{"compound": "4H-SiC", "space_group": "P63mc", "system": "B on C's site next to Sc on Si's site, 4H polytype, charge -1, spin 1/2, on the hexagonal site of C and the quasi-cubic site of Si, about Cs symmetry, nucleus: Si with 4 C at 1.86 to 1.89 Å, 4.52 Å from the atom with the most spin, mean of 2 alike", "method": "DD-PBE0 on HSE06 geometries", "Voronoi spin population of the atom [electrons]": 0.012}
{"compound": "m-hafnium oxide", "system": "pair made of a Ti-on-Hf substitution and a Ca-on-Hf substitution, charge -1, spin 1/2, about C1 symmetry, nucleus: Hf with 7 O at 1.98 to 2.30 Å, 2.18 Å from the atom with the most spin", "method": "DD-PBE0 on HSE06 geometries", "remark": "this charge is never the stable one", "Voronoi spin population of the atom [electrons]": -0.013}
{"compound": "Si (silicon)", "system": "pair made of interstitial vanadium and a substitutional Au impurity, charge -1, spin 3/2, about C3v symmetry, nucleus: Si with 4 Si at 2.32 to 2.43 Å and 1 V at 2.49 Å, 2.49 Å from the atom with the most spin, mean of 3 alike", "method": "HSE06", "remark": "sensitive to the k-mesh", "Voronoi spin population of the atom [electrons]": 0.071, "local s-channel spin population (PAW-sphere projection) [electrons]": -0.006, "atomic p spin population ρ_p (PAW sphere) [electrons]": -0.001, "d contribution to the site's PAW-sphere spin magnetisation [electrons]": 0.014}
{"compound": "ordered Hf0.5Zr0.5O2", "space_group": "Pc", "system": "Mn-on-Hf substitution, polar orthorhombic phase, Hf and Zr in alternate (001) planes, charge 0, spin 3/2, about C1 symmetry, nucleus: Mn with 6 O at 1.85 to 2.06 Å, part of the defect and with the most spin", "method": "PBEsol on HSE06 geometries", "Voronoi spin population of the atom [electrons]": 2.783}
{"compound": "hexagonal lanthanum oxide", "space_group": "P-3m1", "system": "pair made of a Hf-on-La substitution and a Hf-on-La substitution, charge +1, spin 1/2, about C1 symmetry, nucleus: Hf with 5 O at 2.02 to 2.12 Å, part of the defect and with the most spin", "method": "r2SCAN on HSE06 geometries", "remark": "this charge is never the stable one", "Voronoi spin population of the atom [electrons]": 0.119}